Simulation summary

Q: What does HSE06+D3(BJ) give for a 2D form of Sb$_{2}$Se$_{2}$Te (biaxial in-plane strain ε = +1.5%) (remark: doubtful)?
A: The electron affinity χ is 4.9 eV.

Q: What does DFT (LDA) give for a 2D form of PbBr$_{2}$?
A: The electron affinity χ is 4.5 eV.

Task: estimate the DFT (LDA) result for a 2D form of PtSSe (remark: doubtful).
Answer: electron affinity χ 4.8 eV

Task: estimate the DFT-PBE result for a 2D form of SnSSe (uniaxial strain ε$_{yy}$ = -1.5%, y in-plane and ⊥ shortest lattice vector) (remark: doubtful).
Answer: electron affinity χ 5.5 eV